DFT results

At the HSE06 level, K3FeF6 in Fm-3m, cubic shows a narrowing of the HSE06 gap on aligning the spins of 0.13 eV and a HSE06 gap with parallel spins of 5.29 eV.
At the r²SCAN level, Na2WTcO6 in P21/c, monoclinic shows a density of 6.23 g/cm³, an energy above competing phases of 33 meV/atom, a cohesive energy of 5.45 eV/atom and a states at Fermi level of 0.10 per eV per atom.